DFT results

formula; space group; case; theory; formation energy [eV]
Ag2GaGeTe4; #82; neutral germanium antisite on the silver site (Ge_Ag) (site 1 of 2), 32-atom cell, from the pure elements; DFT (PBEsol); 1.15